DFT results

TlNaBr₂ [R3̄m, #166] by r2SCAN+rVV10 => atomic volume 30 Å3/atom
PbTmInBr6 [P-31c] by r2SCAN+rVV10 => ΔE_f -1.4 eV per atom
Zr2NiAl3 [P63/mmc] by DFT (r2SCAN) => N_4d(E_F) of Zr in states/(eV·Zr atom) 1.05, N_3d(E_F) of Ni in states/(eV·Ni atom) 0.64, N_3p(E_F) of Al in states/(eV·Al atom) 0.18
Hf2Zr3Sb3 [P63/mcm] by DFT (r2SCAN) => plasma frequency ω_p 2.50 eV, root-mean-square Fermi velocity 2.83 ×10⁵ m/s, bulk resistivity × electron mean free path 25.1 ×10⁻¹⁶ Ω m², minimum plasma energy ħω_p 2.06 eV, highest plasma frequency ω_p in any direction 3.21 eV, electrical resistivity times electron mean free path (ρ·λ) for transport along the best axis 17.0 ×10⁻¹⁶ Ω m²